According to optB88-vdW, a (311)-oriented surface of gamma′-TaCo3 (d_slab = 4.3 Å) has a net spin moment of 0.48 μ_B/atom.

At the r2SCAN meta-GGA level, a substitutional Ga impurity at the Al site in tetragonal Y2Cu3Zn4Al in P-4m2 (1-in-4 replacement) shows a length of lattice vector a of 3.982 Å, a lattice parameter c of 10.71 Å, an average of the 8 shortest interatomic distances from the doping site of 2.669 Å and a relative change in mean atomic volume of 0.004 %.

At the vdW-DF3-opt2 level, the neutral Sn self-interstitial in trigonal Sn8Ge7Si in P3m1 (calculated in a cell of 48 atoms) shows an electronic DOS in a window of about ±0.4 eV centered on the Fermi energy of 0.199 states/eV per atom.

At the DFT (PBEsol) level, a (001)-oriented surface of cubic tantalum carbide (d_slab = 6.7 Å) shows a surface formation energy of 1.85 J/m2. When TaC (phase not stated) is measured, the mean surface energy is 1.29 J/m² (1373 K).

At the DFT (PBEsol) level, tetragonal Sr3BeN2O in P4/mmm (remark: without LO-TO splitting) shows a top zone-centre optical mode of 1202 cm⁻¹.

At the r2SCAN meta-GGA level, the neutral Mn self-interstitial in trigonal InMnVF6 in P312 (calculated in a cell of 27 atoms) shows a maximum displacement of a host atom from its unrelaxed position of 0.385 Å.

At the r2SCAN+D4 level, the (311) surface of Cu2O in Pn-3m (3.8 Å film) (remark: doubtful: it includes the strain energy of another functional's geometry) shows a surface formation energy of 1.11 J/m2.

According to DFT (PBEsol), a substitutional Ru impurity at the Pd site in B2 PdIn (1-in-16 replacement) has an energy of substitution of 1.16 eV.

At the HSE06 hybrid DFT level, the (10-10) surface of Hf4In2BN in P-3m1 (8.6 Å film) shows an E_vac − EF of 3.84 eV.

At the r2SCAN+SOC level, the (100) surface of SrRh2Ga2 in P4/nmm (8.7 Å film) shows a surface formation energy of 1.22 J/m2.

At the HSE12s level, a neutral Pd vacancy (13-fold site) in tetragonal MgPd5Zn2 in I4/mmm (calculated in a cell of 32 atoms) shows an electronic DOS in a window of about ±0.4 eV centered on the Fermi energy of 0.185 states/eV per atom.

At the r2SCAN meta-GGA level, a (10-11)-oriented surface of rhombohedral Cu3Si2 in R-3m (d_slab = 6.9 Å) shows a mean distance to the closest neighbouring atom of 2.400 Å, a film thickness measured between the outermost atomic centers of 6.341 Å and a shortest interatomic distance of 2.374 Å.

According to TM, Pb substituting for In (6-fold site) in In3Bi3S8 in R-3m (1 in 6) has an electronic DOS in a window of about ±0.4 eV centered on the Fermi energy of 0.202 states/eV per atom.

At the DFT-LDA level, Ag2IrF6 in P-31m (remark: doubtful: it relaxed to a cell whose proportions differ from the given one's by over 8%) shows an E_form of -1.35 eV atom⁻¹.

According to TM, a neutral La vacancy in MgLa2YN in P4/mmm (30-atom cell, from the pure elements) (remark: doubtful: it includes the strain energy of another functional's geometry) has a defect formation enthalpy ΔHf of 2.57 eV.

At the r2SCAN meta-GGA level, tetragonal EuZn11 in I4_1/amd shows an electronic DOS in a window of about ±0.4 eV centered on the Fermi energy of 0.538 states/eV per atom, an electron spin polarization in an energy window around EF of 67.06 % and a largest local magnetic moment (spin contribution) of 6.860 μ_B.

At the DFT (PBEsol) level, Ru4Ni3 in C2/m shows a Debye temperature from elastic constants of 530.7 K.

At the DFT (PBEsol) level, a (10-11)-oriented surface of hexagonal MgFe6Ge6 in P6/mmm (d_slab = 11.3 Å) shows an E_vac − EF of 4.68 eV.

At the GAM level, monoclinic BaRuCoO5 in C2/c (remark: doubtful: the moment doesn't fit the electron count, so bands are partly filled on this k-mesh) shows a largest local magnetic moment (spin contribution) of 2.699 μ_B.

According to r2SCAN meta-GGA, a substitutional Zr impurity at the Ti site in orthorhombic CaTi2O4 in Cmcm (1-in-12 replacement) has an energy of substitution of -0.01 eV.

According to MS1, a substitutional Se impurity at the Br site in orthorhombic TaCl3Br in Immm (1-in-8 replacement) has a net spin magnetisation per cell of 0.999 μ_B and a largest local magnetic moment (spin contribution) of 0.361 μ_B.

According to vdW-DF-cx, the (001) surface of Ru4Ni in Immm (6.5 Å film) (remark: doubtful: it includes the strain energy of another functional's geometry) has a surface formation energy of 3.37 J/m2.

According to DFT-LDA, a (100)-oriented surface of tetragonal CdHg4S2Se3 in I-4m2 (d_slab = 6.4 Å) has an ionization energy of 5.54 eV.

At the r2SCAN meta-GGA level, neutral Ta on the Nb site in orthorhombic Ta4NbMo3 in Pmmm (relative to the pure elements, supercell of 32 atoms) shows a defect formation enthalpy ΔHf of -0.02 eV.

At the DFT (PBEsol) level, a (001)-oriented surface of monoclinic PdAgO2 in P2/m (d_slab = 14.0 Å) shows a surface formation energy of 0.92 J/m2.

According to r2SCAN meta-GGA, a (0001)-oriented film of Pt3Zn2 (film thickness ~11 Å, {111}-oriented with respect to the parent cubic axes, Ir in place of the outermost Pt) has an E_vac − EF of 5.54 eV.

According to WC, orthorhombic Nb2Pd3 in Fmmm has a calculated energy band gap of 0.00 eV.

According to DFT (PBEsol), a neutral Si vacancy in monoclinic Ge11Si in C2 (calculated in a cell of 48 atoms) has a calculated E_gap (HOMO-LUMO) of 0.000 eV.

According to r2SCAN meta-GGA, a neutral Ga interstitial in TiMnGaC in P63mc (32-atom cell) has an electronic DOS in a window of about ±0.4 eV centered on the Fermi energy of 0.517 states/eV per atom, an electron spin polarization in an energy window around EF of 16.04 % and a largest local magnetic moment (spin contribution) of 2.739 μ_B.

At the EAM (force field) level, tetragonal Ni4Cu in I4/mmm shows a VRH shear modulus G of 81.98 GPa, a Hill-averaged Young's modulus of 211.3 GPa, a C11 of 301.9 GPa, a C12 of 65.39 GPa, a C13 of 135.0 GPa and a C33 of 227.1 GPa.

At the DFT (PBEsol) level, Ga substituting for Mo in scheelite-type BaMoO4 in I41/a (12.5% Ga) shows a net spin magnetisation per cell of 3 μ_B and a largest local magnetic moment (spin contribution) of 0.588 μ_B.

According to HSE06 hybrid DFT, KMgSbBr6 in P312 has a bulk modulus B0 of 13 GPa.